Computed values

compound; symmetry; method; formation energy [eV per atom]
CFe₂Si₂Th₂; C2/m; r²SCAN; -0.54
TaBO4; I41/amd; r²SCAN; -2.93
RbCoAsCl6; C2; r2SCAN+U+rVV10; -1.17
AgAu₂Pd₅; Pbam; r²SCAN; -0.08
O₄PoSr₂; Pbam; r²SCAN; -2.26
SbSe; P3̄m1; r2SCAN+rVV10; -0.22
CoF₇Y; P2₁/c; r2SCAN+U; -2.95
BiGaHf₂Pt₂; I4̄2d; r²SCAN; -0.92